{"compound": "FeCo3Ni4", "space_group": "Immm", "method": "vdW-DF2", "density of states within about 0.2 eV of the Fermi energy [states/eV per atom]": 1.076, "spin polarization near E_F [%]": -71.83, "highest spin moment of any atom [Bohr magnetons]": 2.680}
{"compound": "PtCu", "space_group": "Pm-3m", "method": "DFT-PBEsol", "average volume per atom [Å³/atom]": 13}